DFT results

Compound & Symmetry & System & Functional & Lowest optical phonon at the zone centre (negative if imaginary) [cm⁻¹] \\
\hline
Ba$_2$AgSb & Fm$\bar{3}$m & +1% (110) biaxial strain & GGA-PBE & 51.06 \\